Interstitial Na in cubic BAs (F-43m) (charge +1) was studied in HSE, where its Na–B distance to the 4 nearest B neighbors equals 2.18 Å, its Na–B stretching force constant for the 4 nearest B neighbors equals 6.3 eV/Å², its Na–As distance to the 6 nearest As neighbors equals 2.49 Å and its Na–As stretching force constant for the 6 nearest As neighbors equals 5.5 eV/Å². the gas-phase dissociative electron attachment e⁻ + MoO2Cl(NMe2) → MoOCl(NMe2)⁻ + O was studied in ωB97M-V//ωB97X-D3(BJ) (remark: not checked against measurements), where its thermochemical threshold Eth(0 K) equals 4.83 eV. An In atom (with a share of the trapped electrons; neighbours O at 2.08, 2.24 and 2.26 Å; nearest metal In at 2.93 Å; 1.35 Å from the defect) at an O vacancy (charge 0; the missing O was bonded to 3 In; nearest metals In at 1.3 Å, In at 2.2 Å, In at 3.0 Å, Zn at 3.3 Å and In at 3.3 Å) in amorphous mixed oxide of indium, gallium and zinc in the atomic proportions 5:1:6 was studied in LAK on r2SCAN geometries (remark: such values missed their lab check, which had only other elements; a learned potential made the glass; includes a lasting rearrangement of the glass; the sign means little, as η is near 1), where its ¹¹⁵In C_Q equals 320 MHz and its EFG tensor asymmetry equals 0.97. Within GGA-PBEsol, non-polar orthorhombic HfO2 (space group Pbcn) doped with 9.38 cat.% Ce (fully relaxed, single Hf29Ce3O64 SQS) (remark: not checked against measurements) is found to have an energy difference from the polar Pca2_1 phase, E − E(Pca2_1) of 59.3 meV per formula unit. Within r2SCAN on r2SCAN+rVV10 geometries, a Ge atom (in GeH3; bonded to 3 H, and to Si and 2 Ni of the surface) of reacted GeH4 (split into GeH3 (on Ni and Si) and H (on Si)) on clean NiSi(010) (Pnma setting, b the shortest axis) (θ = 0.89 nm⁻²) (remark: the thin slab distorts; the surface is metastable, as it has a lower form; other products may be lower) is found to have a Bader atomic charge q(Ge) in the electronic ground state of 0.63 e, a Bader charge of Ge with the core hole (hole charge included) of 0.37 e and an increase in the adsorbate's Bader electron population with the core hole (an overestimate of the charge transfer) of 0.98. Within r2SCAN+rVV10, the reaction 1/2 Cl2(g) → Cl(surface) on Mo(110) precovered with 0.5 ML O in threefold hollow sites (2×1), with 14.3 Cl/nm² then adsorbed (lateral cell area of 1.12 nm²) (remark: this method missed its lab check; a rebuilt layer, which a real surface needn't reach) is found to have an avg. reaction energy, zero to current coverage of -1.61 eV and a ΔEr averaged over the coverage interval starting at 10.7 nm⁻² and ending at this coverage of -1.20 eV. The reaction O-H* + MoO2Cl2 → O-MoO2Cl* + HCl at a full inhibitor layer of butylphosphonic acid (bound by BuPO3H2 + OH* → PC4H10O3* + H2O; 5.4 per nm²) on amorphous Al2O3 with 7.2 OH per 100 Å² of surface (in-plane cell area 1.11 nm², pressure of the gas 10 Pa) was studied in transition-state theory on optB88-vdW//r2SCAN+rVV10 (remark: not checked against measurements; from a constrained structure, not a true saddle; one patch of a glass that a learned potential made; the reference layer relaxed to a lower form; the slab has a lower form; with estimated vibrations), where its log10 of the rate constant from the adsorbed state in s⁻¹ at 400 °C equals -31.8. Within B2GP-PLYP-D3(BJ)//ωB97X-D3(BJ), vapor-phase Ga(OH)3 splitting into neutral Ga(OH)2 and OH fragments (remark: not checked against measurements) is found to have a D_0 of 4.35 eV. Within HSE, H_i near the SiO2/Si0.75Ge0.25(001) interface, Si0.75Ge0.25 coherently strained to Si (3.9 Å inside the Si0.75Ge0.25 from interface no. 2, bonded to 2 Si for the +1 charge state, to 1 Si for the -1 charge state) (remark: one site in one model) is found to have a net magnetic moment (spin only) in charge state 0 of 1 μB, a minimum bond length at the H atom (H–Si bond), charge state 0 of 1.601 Å, an IAO-based partial atomic charge on H at total charge 0 of -0.11 e and a Hirshfeld spin moment of the Si atom carrying the most spin, charge state 0 of 0.29 μB. Within PBEsol ΔSCF on r2SCAN+rVV10 geometries, an N atom (in C11H24N3Zr; bonded to 2 C and Zr; N-C 1.44 to 1.45 Å, N-Zr 2.04 Å) of reacted ZrCp(NMe2)3 (turned into C11H24N3Zr (with H from the slab, on O)) on a-SiO2 functionalized with OH at 4.1 groups/nm² (θ = 0.69 nm⁻²) (remark: its lab check passed, but had no case like this; one small patch, and a learned potential made the glass; the surface is metastable, as it has a lower form; other products may be lower) is found to have a N 1s BE (vs. E_vac of the adsorbate-free surface, one-point calibration to experiment) of 403.16 eV. Within HSE06 (relaxed in HSE06), Cl interstitial in amorphous In-Zn-O (In:Zn = 2:1) (at a site hosting a chloride anion at q = -1, Cl coordinated to Zn (2.35 Å) and In (2.48 Å), EF = EC, ½Cl2 reference) (remark: a learned potential made the glass; not checked against measurements; one site in one model; includes a lasting rearrangement of the glass) is found to have an E_f (q = -1) of -0.23 eV. gaseous Ir(C5Me5)(CO) (name: carbonyl(pentamethylcyclopentadienyl)iridium) was studied in ωB97M-V without VV10//ωB97X-D3(BJ) (remark: a ground state's spin is unsure), where its dipole moment equals 4.09 D. Within RPBE//rev-vdW-DF2, the CNH adsorbate on the mixed molybdenum/nitrogen termination of beta-Mo2N(001) (remark: the same calculation in rev-vdW-DF2 missed its lab check; the program warned about an electronic state) is found to have a formation energy w.r.t. CH4(g) + NH3(g) + H2(g) of 1.72 eV. Within r2SCAN on r2SCAN+rVV10 geometries, a Cl atom (bonded to Ti; one of 2 alike) of intact adsorbed TiCl4 on p(2×2)-O/Ir(111) (0.25 ML, fcc hollow) (θ = 0.98 nm⁻²) is found to have a Bader atomic charge q(Cl) in the electronic ground state of -0.52 e, a Bader charge of Cl with the core hole (hole charge included) of 0.04 e, an increase in the adsorbate's Bader electron population with the core hole (an overestimate of the charge transfer) of 0.63 and a peak-to-peak variation of the initial-state chlorine 2p3/2 shift among like atoms of 0.12 eV. the reaction SiF2CH3* → CH3* + SiF2* on Ru/Si-terminated CsCl-type RuSi(110) was studied in RPBE//rev-vdW-DF2, where its forward barrier Ea,fwd, referenced to the adsorbed reactant equals 1.18 eV. A Zn atom (bonded to 3 O; to 4 O without the defect; 1.52 Å from the defect) at an O vacancy (charge 0; the missing O was bonded to 4 Zn; nearest metals Zn at 1.5 Å, Zn at 1.6 Å, Zn at 2.3 Å, Zn at 2.4 Å and Zn at 3.6 Å) in non-crystalline Ga-Zn oxide of metal composition Ga:Zn = 1:5 was studied in LAK on r2SCAN geometries (remark: such values missed their lab check; a learned potential made the glass), where its C_Q(⁶⁷Zn) equals -11.7 MHz.